DFT results

EAM (force field) gives CuNi2Co [R3m] an elastic constant C44 of 63.97 GPa, a Poisson's ratio (Hill average) of 0.300, a longitudinal speed of sound in a polycrystal of 5.414 km/s, a transverse speed of sound in a polycrystal of 2.892 km/s and an elastic Debye temperature of 430.3 K.

Stillinger-Weber (force field) predicts that ordered ZnS0.5Te0.5 [P3m1] has an elastic constant C44 of 28.08 GPa, a Poisson's ratio (Hill average) of 0.330, a longitudinal speed of sound in a polycrystal of 5.376 km/s, a transverse speed of sound in a polycrystal of 2.708 km/s and an elastic Debye temperature of 312.2 K.

MACE-MPA-0 (machine-learned potential) predicts that ordered Cd0.2Hg0.8S [R3m] has an elastic constant C44 of 12.85 GPa.

PET-OMat-S (machine-learned potential) gives GaLiTe2 [R3m] an elastic constant C44 of 8.31 GPa, a Poisson's ratio (Hill average) of 0.310, a longitudinal speed of sound in a polycrystal of 2.915 km/s, a transverse speed of sound in a polycrystal of 1.530 km/s and an elastic Debye temperature of 162.5 K.

PET-OMat-S (machine-learned potential) gives Ga8CuSc2 [P4/mmm] an elastic constant C44 of 34.09 GPa, a Poisson's ratio (Hill average) of 0.313, a longitudinal speed of sound in a polycrystal of 4.271 km/s, a transverse speed of sound in a polycrystal of 2.230 km/s and an elastic Debye temperature of 286.8 K.

PET-OMat-S (machine-learned potential) gives Ta2Zr4CN5 [P3m1] an elastic constant C44 of 91.24 GPa, a Poisson's ratio (Hill average) of 0.295, a longitudinal speed of sound in a polycrystal of 6.545 km/s, a transverse speed of sound in a polycrystal of 3.528 km/s and an elastic Debye temperature of 508.8 K.

PET-OMAD-S (machine-learned potential) predicts that TaNb5As6 [P-6m2] has an elastic constant C44 of 153.4 GPa, a Poisson's ratio (Hill average) of 0.260, a longitudinal speed of sound in a polycrystal of 5.553 km/s, a transverse speed of sound in a polycrystal of 3.161 km/s and an elastic Debye temperature of 405.9 K.

SevenNet-l3i5 (machine-learned potential) gives BaSrPb2O6 [P4/mmm] an elastic constant C44 of 45.05 GPa, a Poisson's ratio (Hill average) of 0.276, a longitudinal speed of sound in a polycrystal of 4.906 km/s, a transverse speed of sound in a polycrystal of 2.731 km/s and an elastic Debye temperature of 358.1 K.